Simulation summary

## Bi2(AsO5)(OH) in Cm, #8
r²SCAN results
nearest-neighbour H–O distance: 0.97 Å
nearest-neighbour As–O distance: 1.71 Å
nearest-neighbour Bi–O distance: 2.21 Å

## Ba2GeBi5 in I4mm
r2SCAN+rVV10 results
nearest-neighbour Ge–Bi distance: 2.87 Å
nearest-neighbour Ba–Bi distance: 3.69 Å

## Li4AlIrO6 in C2, #5
r²SCAN results
nearest-neighbour Al–O distance: 1.90 Å
nearest-neighbour Ir–O distance: 1.96 Å
nearest-neighbour Li–O distance: 2.03 Å

## Nd4Cu2O7 in C2/m
r²SCAN results
nearest-neighbour Cu–O distance: 1.81 Å
nearest-neighbour Nd–O distance: 2.31 Å

## K2CN2 in C2/m
r²SCAN results
nearest-neighbour C–N distance: 1.24 Å
nearest-neighbour K–N distance: 2.78 Å

## Co3OF5 in Cm
r2SCAN+U results
nearest-neighbour Co–O distance: 1.73 Å
nearest-neighbour Co–F distance: 1.97 Å

## TlSeO2F in P21/m, #11
r2SCAN+rVV10 results
nearest-neighbour Se–O distance: 1.65 Å
nearest-neighbour Se–F distance: 1.88 Å
nearest-neighbour Tl–O distance: 2.78 Å

## Ti3Fe2Ni in P4/mmm, #123
r²SCAN results
nearest-neighbour Ti–Fe distance: 2.54 Å
nearest-neighbour Ti–Ni distance: 2.61 Å

## Fr2RbInI6 in Fm-3m, #225
r2SCAN+rVV10 results
nearest-neighbour In–I distance: 2.90 Å
nearest-neighbour Rb–I distance: 3.37 Å
nearest-neighbour Fr–I distance: 4.44 Å

## NbFeRu2 in P4/mmm, #123
r²SCAN results
nearest-neighbour Fe–Ru distance: 2.64 Å
nearest-neighbour Nb–Ru distance: 2.69 Å

## ScZr2Rh5 in Pbam, #55
r²SCAN results
nearest-neighbour Sc–Rh distance: 2.63 Å
nearest-neighbour Zr–Rh distance: 2.68 Å

## double perovskite La2MnCrO6
r2SCAN+U results
nearest-neighbour Mn–O distance: 1.89 Å
nearest-neighbour Cr–O distance: 1.98 Å
nearest-neighbour La–O distance: 2.43 Å